Computed values

compound; case; method; remark; shortest Ir-Ir bond distance [Å]; Ir-Ir bond length (max) [Å]; bond length between surface Ir and adsorbate Br [Å]
adsorbate-free Ir(111); "surface Ir atom (bonded to 9 Ir, and to Br of the adsorbate; 0.1 Å above the adsorbate-free surface's top heavy atom) beside intact adsorbed HBr, coverage 0.98 per nm²"; r2SCAN+rVV10; at best metastable, as a reacted form is lower; 2.71; 2.74; 2.65